Computed values

crystal & system & method & remark & result \\
\hline
Si(100)-(2×1), with one H on each dimer atom & etch step F2(g) → F (on a further Si) + F (on the site's neighbour Si), with none of the surface's bonds parted (the first reaction of F2 near the Si-Si back bond of (*Si)2(*SiH)SiH; doped with P; P in place of a subsurface Si, two bonds from the site), 1.18 nm² cell & HSE06-D3(BJ)//r²SCAN+rVV10 & not checked against measurements; a state is metallic, and so sensitive to the k-mesh; for very heavy doping, and the dopant's effect is uncertain by about 0.1 eV; its electronic state is in doubt & E(product) − E(separated reactants) -4.88 eV \\
Si(001)-2×1 slab with Ge as its top layer and no other adsorbates & reaction CH2* → CH* + H* (decomposition of an adsorbed fragment; the group's H moves to a surface Ge atom that is three or more bonds from its site) bridging neighbouring atoms of two dimers in one row (Ge and Ge), 2.36 nm² cell & HSE06-D3(BJ)//r²SCAN+rVV10 & not checked against measurements; the surface rearranged as it relaxed & reaction energy (to the product, at the best site found) 0.44 eV \\
ZrSiO$_4$ in non-crystalline form & reaction Zr-O + NH3 → Zr-NH2 + H-O of one molecule with one Zr-O bond, mean over 3 typical bonds & PBE0-D3(BJ) on r²SCAN+rVV10 geometries & the same calculation in r2SCAN+rVV10 missed its lab check on reaction energies; a learned potential made the glass; the search is unsure in glasses with a metal; at some sites the attacked bond doesn't fully break; at some sites it includes a lasting rearrangement of the glass & ΔE$_{rxn}$ (vs. free molecule + empty glass, negative = favourable) 0.88 eV \\
the reaction SiHI2* → SiI2* + H* on Si-terminated HfSi(210) (axes b < c < a) & - & optB88-vdW//rev-vdW-DF2 & not checked against measurements; an adsorbate has partly split & energy change of the surface reaction, each species adsorbed on its own 0.16 eV \\
pristine rutile GeO$_2$(110) & etch step *GeCl + HCl(g) → *GeCl-Cl + H (on 1 O) (HCl splitting its H-Cl bond; once the site has reacted with 1 HCl), 1.07 nm² cell & r²SCAN+rVV10 & not checked against measurements; other bonds change too; sensitive to the slab's thickness & E(product) − E(separated reactants) -1.51 eV \\
reaction SiHCl3* → SiHCl2* + Cl* on Si-terminated PtSi(011) (axes b < a < c) precovered with 3.8 CH2CHCH2 per nm² & 1.58 nm² cell & optB88-vdW//rev-vdW-DF2 & not checked against measurements & energy change of the surface reaction, each species adsorbed on its own -1.05 eV \\
hydroxylated monoclinic HfO$_2$(-111) surface with terminal and bridging OH densities of 2.3 and 2.3 nm⁻², respectively & reaction O-Hf(NMe2)3* + O3 → O-Hf(NMe2)2(NMeCH2-OOOH)* (oxidant's insertion; following O-H* + Hf(NMe2)4 → O-Hf(NMe2)3* + HNMe2; the grafted Hf is bonded to two O of the surface), 1.31 nm² cell & r²SCAN+rVV10 & not checked against measurements & reaction energy relative to the separated reactants, product at the best site found -2.90 eV \\
hydroxylated monoclinic ZrO$_2$(-111) surface bearing 4.5 bridging OH per nm² & reaction O-H* + Ta(NMe2)5 → O-Ta(NMe2)4* + HNMe2 (first ligand exchange), 1.33 nm² cell & RPBE//r²SCAN+rVV10 & not checked against measurements & reaction energy with reactants and products at infinite separation -0.09 eV; energy of reaction ΔE$_r$ at the most favourable site studied (reactants and products both separated) 0.15 eV; energy of the adsorbed products relative to the separated reactants, prior to desorption 0.35 eV; energy required to desorb the gaseous product -0.44 eV \\
reaction Hf(N(CH3)2)3Cp(NH)* → Hf(N(CH3)2)2Cp(NH)* + N(CH3)2* on Hf/N-terminated HfN(100) & - & r²SCAN+rVV10//rev-vdW-DF2 & this method puts whole depositions too far uphill & energy change of the surface reaction, each species adsorbed on its own -0.37 eV \\
reaction Al(N(CH3)2)(iPr-amd)* → Al(N(CH3)2)* + iPr-amd* on Al-terminated Ni2Al3(10-11) & iPr-amd: N,N'-diisopropylacetamidinate & RPBE//rev-vdW-DF2 & this method puts whole depositions too far uphill & energy change of the surface reaction, each species adsorbed on its own -0.59 eV \\
reaction BH$_3$* + Cl* → BH$_2$* + HCl* on Mo(321) precovered with 7.2 Cl per nm² & 1.11 nm² cell & RPBE//rev-vdW-DF2 & not checked against measurements; the layer rearranges into a higher form than its reference, and a lower one may exist & energy change of the surface reaction, each species adsorbed on its own 1.14 eV \\
the reaction SiF* → F* + Si* on Co/Si-terminated CoSi2(110) & - & optB88-vdW//rev-vdW-DF2 & not checked against measurements & energy change of the surface reaction, each species adsorbed on its own 0.44 eV \\
elementary step *NO → *N + *O on the Al-terminated (100) surface of NiAl & - & rev-vdW-DF2 & not checked against measurements & energy change of the surface reaction, each species adsorbed on its own -2.72 eV \\
amorphous HfAl2O5 & reaction Al-O + HCl → Al-Cl + H-O of one molecule with one Al-O bond, at one 1.99 Å bond picked for a low transition state, with the attacked Al bonded to 5 O, and the leaving O to 2 Al and 1 Hf at angles of 86° and 130° to the bond & r²SCAN+rVV10 & this method missed its lab check on reaction energies; a learned potential made the glass; other bonds change too; the search is unsure in glasses with a metal; the molecule falls apart with no barrier & ΔE$_{rxn}$ (vs. free molecule + empty glass, negative = favourable) -0.35 eV \\
the reaction cyclo[CCH(O)CH2CH2CCHCHCH]* → CHCHCCH(O)CH2CH2CCH* on Rh(100) & - & rev-vdW-DF2 & not checked against measurements & energy change of the surface reaction, each species adsorbed on its own -0.51 eV \\
the reaction Ru(Me-amd)2(CO)* → Ru(Me-amd)(CO)* + Me-amd* on Al/Ru-terminated RuAl(110) & Me-amd: N,N'-dimethylacetamidinate & optB88-vdW//rev-vdW-DF2 & this method puts whole depositions too far uphill & energy change of the surface reaction, each species adsorbed on its own -0.07 eV \\
reaction Si3H8* → SiH3SiH2SiH2* + H* on Si-terminated IrSi(011) (axes b < a < c) precovered with 4.4 PF3 per nm² & 1.57 nm² cell & rev-vdW-DF2 & not checked against measurements & energy change of the surface reaction, each species adsorbed on its own -0.74 eV \\
α-cristobalite SiO$_2$(101) slab with 4.9 single Si–OH groups per square nanometer of surface & reaction In-O-H* + TiCl4 → In-O-TiCl3* + HCl (next cycle's ligand exchange; following O-H* + InMe3 → O-InMe2* + CH4 and then O-InMe2* + H2O → O-InMe(OH)* + CH4 and then O-InMe(OH)* + H2O → O-In(OH)2* + CH4; the grafted In is bonded to one O and one OH of the surface), 1.63 nm² cell & r²SCAN+rVV10 & not checked against measurements; other bonds change too; the starting surface has a lower form & reaction energy with reactants and products at infinite separation -0.46 eV; energy of the adsorbed products relative to the separated reactants, prior to desorption -0.79 eV; energy required to desorb the gaseous product 0.33 eV \\
CH$_3$C(ads) → CH$_3$(ads) + C(ads) on the mixed Al/Cu-terminated θ-CuAl$_2$(101) surface & - & optB88-vdW//rev-vdW-DF2 & not checked against measurements; the surface itself rearranges & energy change of the surface reaction, each species adsorbed on its own -0.04 eV \\
β2 phase of the otherwise clean GaAs(001)-(2×4) surface & reaction PH2* + H* → PH* + H2(g) (elimination from an adsorbed fragment; the group's H leaves with the other site's H) at a threefold atom at the trench's edge and the dimer atom that it bears (Ga-PH2 and As-H), 2.55 nm² cell & RPBE//r²SCAN+rVV10 & not checked against measurements & ΔE$_r$ at the best site identified, products at infinite separation 0.45 eV \\
surface reaction HCN_ads → CN_ads + H_ads on single-crystal Pt(111) & - & RPBE//rev-vdW-DF2 & not checked against measurements & energy change of the surface reaction, each species adsorbed on its own 0.24 eV \\
formation of 2 H* from surface-bound H$_2$ on the (111) facet of Ir with 1.2 Cp rings per nm² already adsorbed & 1.61 nm² cell & rev-vdW-DF2 & not checked against measurements & energy change of the surface reaction, each species adsorbed on its own -0.86 eV \\
the reaction CC(O)CHC(C)O* → CCCHC(C)O* + O* on Al/Cu-terminated η2-CuAl(001) (axes b < c < a) & - & rev-vdW-DF2 & not checked against measurements; the surface itself rearranges & energy change of the surface reaction, each species adsorbed on its own -0.87 eV \\
Hf$_2$Si$_2$O$_5$N$_2$ in non-crystalline form & reaction Si-O + HBr → Si-Br + H-O of one molecule with one Si-O bond, at one 1.67 Å bond picked as typical, with the attacked Si bonded to 2 O and 2 N, and the leaving O to 2 Si at an angle of 129° to the bond & rev-vdW-DF2 on r²SCAN+rVV10 geometries & the same calculation in r2SCAN+rVV10 missed its lab check on reaction energies; a learned potential made the glass; other bonds change too; the search is unsure in glasses with a metal & ΔE$_{rxn}$ (vs. free molecule + empty glass, negative = favourable) 1.36 eV \\